First-principles data

Q: What does PBEsol with the coupling to phonons give for Li1 Pb3 (space group No. 221)?
A: The Sommerfeld coefficient is 10.33 mJ/(mol K²).

Task: estimate the PBEsol with the coupling to phonons result for ScMg4 (space group R-3m).
Answer: Sommerfeld coefficient 10.20 mJ/(mol K²)

Task: estimate the PBEsol with the coupling to phonons result for Hf2 N1 S1 (space group No. 194).
Answer: Sommerfeld coefficient 6.14 mJ/(mol K²)

Q: What does PBEsol with the coupling to phonons give for Ag3 Ga1 Hg2 O2 (space group No. 164)?
A: The Sommerfeld coefficient is 4.46 mJ/(mol K²).

Q: What does PBEsol with the coupling to phonons give for Sb1 Th2 Tl1 (space group No. 166)?
A: The Sommerfeld coefficient is 3.56 mJ/(mol K²).

Q: What does PBEsol with the coupling to phonons give for L12 Zr₃Al?
A: The Sommerfeld coefficient is 8.43 mJ/(mol K²).

Q: What does PBEsol with the coupling to phonons give for Hf2 O1 (space group No. 164)?
A: The Sommerfeld coefficient is 2.28 mJ/(mol K²).

Task: estimate the PBEsol with the coupling to phonons result for Be1 Lu1 Tc1 Zr1 (space group No. 99).
Answer: Sommerfeld coefficient 10.06 mJ/(mol K²)

Q: What does PBEsol with the coupling to phonons give for Au5 Cd1 (space group No. 155)?
A: The Sommerfeld coefficient is 4.94 mJ/(mol K²).

Task: estimate the PBEsol with the coupling to phonons result for Ca1 Ga2 (space group No. 194).
Answer: Sommerfeld coefficient 0.98 mJ/(mol K²)

Task: estimate the PBEsol with the coupling to phonons result for B4 Sc1 Y1 (space group No. 191).
Answer: Sommerfeld coefficient 6.28 mJ/(mol K²)

Task: estimate the PBEsol with the coupling to phonons result for HfTaMo (space group I4mm).
Answer: Sommerfeld coefficient 16.01 mJ/(mol K²)